| formula | symmetry | case | theory | remark | result |
|---|---|---|---|---|---|
| Si(110), with one H on each top Si atom | - | band of the Si-H stretch of SiH bonded to three Si (the lower in wavenumber of 2 such; one mode per cell) at the reacting site after the step Si-H* + SiMe3(NMe2) → Si-SiMe3* + HNMe2, 1.3 nm² cell | r²SCAN+rVV10 | the product may have lower forms | average length of the bonds undergoing the stretching vibration 1.491 Å; k$_∥$ (Cartesian, interatomic, along the bond) 16.0 eV/Å² |
| β-Si$_3$N$_4$(0001) (NH$_2$: 6.0 nm⁻², NH: 6.0 nm⁻²) | - | gain peak (mostly the antisymmetric C-H stretch of CH3 bonded to C) in the infrared difference spectrum (after less before, reacting groups only, field normal to the surface, 20 cm-1 line width) of the step N-H* + Si(nPr)Cl3 → N-Si(nPr)Cl2* + HCl, 1.5 nm² surface cell | r²SCAN+rVV10 | not checked against measurements; the product may have lower forms | per-cell gain in infrared absorption intensity, given as that of one equally tall line 25 km/mol |
| amorphous Al2O3 with 7.2 OH per nm² | - | reaction O-H* + MoO2Cl2 → O-MoO2Cl* + HCl at a full inhibitor layer of phenol (bound by phenol + OH* → C6H5O* + H2O; 3.6 per nm²), 1.11 nm² cell, gas at 10 Pa | transition-state theory on rev-vdW-DF2//r²SCAN+rVV10 | not checked against measurements; an unconfirmed saddle; one patch of a glass that a learned potential made; the separated products may be too high; the slab has a lower form; with estimated vibrations | log10(net TOF / s⁻¹) at 250 °C, without competing reactions -5.7; log10(net TOF / s⁻¹) at 400 °C, without competing reactions -4.7; log10(net TOF / s⁻¹) at 550 °C, without competing reactions -4.0 |
| water molecule taken up intact or as two OH groups by amorphous InGaZnO$_4$ formed by cooling at 270 kelvin per picosecond | - | at a site beside a void where it rests at charge 0 as two hydroxyls, with O bonded to Ga at 1.88 Å, In at 2.14 Å, and O bonded to Ga at 1.90 Å, In at 2.24 Å | hybrid DFT (HSE06) | a learned potential made the glass; not checked against measurements, and a related check on crystals missed; one site in one model; includes a lasting rearrangement of the glass | E(2 OH) − E(intact molecule) -0.43 eV |
| Mn-doped tetragonal (P42/nmc) ZrO$_2$ with Mn on 9.38% of cation sites and compensating vacancies on 4.69% of O sites | - | fully relaxed, single Zr$_{29}$Mn$_3$O$_{61}$ SQS | r²SCAN+rVV10 | this method missed its lab check; a more distorted form of the stress-free polar phase is lower; an electronic state is unsure | ΔE relative to the polar Pca2_1 phase -37.3 meV per formula unit |
| [In(CH$_3$S)(H$_2$O)$_5$]2+ (solvent: water) | - | distorted octahedral, singlet, ligand bound by 1 thiol S; ligand, in any protonation state: methanethiolate | B3LYP-D4/C-PCM with no outer waters | - | length of the O–H bond to the most positive H atom 0.973 Å; ZPE correction 425.3 kJ/mol; co-ordination number of the indium centre 6 |
| the gas-phase dissociative electron attachment e⁻ + SiH2F(NsBu2) → SiH2(NsBu2)⁻ + F | - | - | PBE0-D3(BJ)//ωB97X-D3(BJ) | not checked against measurements | 0 K thermochemical threshold energy 5.32 eV |
| aqueous equilibrium [MoO3(OH)]⁻ + C6H6O2 ⇌ [MoO2(C6H4O2)(OH)(H2O)]⁻ | - | ligand, in any protonation state: catecholate | LC-ωPBE-D3(BJ)/SMD//B3LYP-D4 with no outer waters | not checked against measurements, and ωB97M-V/SMD's mean absolute error on binding constants is 8.1 log units | logarithm of the equilibrium constant (log_10 K) at 25 °C -0.8 |
| reaction SiF$_3$(OH)(g) + e⁻ → SiF$_3$(g) + OH⁻(g) | - | - | PBE0-D3(BJ)//ωB97X-D3(BJ) | not checked against measurements | 0 K thermochemical threshold energy 4.12 eV |
| the reaction Me-amd* → CH3NC(CH2)NCH3* + H* on Si-terminated NiSi2(111) | - | Me-amd: N,N'-dimethylacetamidinate | harmonic transition-state theory on r²SCAN+rVV10//rev-vdW-DF2 | the same calculation in rev-vdW-DF2 missed its lab check on barriers | log10 of the forward rate constant in s⁻¹ at 200 °C 3.5; log10 of the forward rate constant in s⁻¹ at 300 °C 5.1; log10 of the forward rate constant in s⁻¹ at 400 °C 6.2; log10 of the reverse rate constant in s⁻¹ at 300 °C, per site at unit coverages 5.8 |
| bulk SnF$_4$ crystal | I4/mmm | etch reaction SnF4(s) + 3 CH4(g) → SnF(CH3)3(g) + 3 HF(g) | r²SCAN+rVV10 | - | overall ΔE per removed atom 4.28 eV |
| CO2 adsorbed on Al/Sc-terminated Al3Sc(111) | - | - | rev-vdW-DF2 | this method missed its lab check | E$_{ads}$ (negative if bound) -1.23 eV; formation energy taking H$_2$O(g), CH$_4$(g) and H$_2$(g) as reference states 0.75 eV |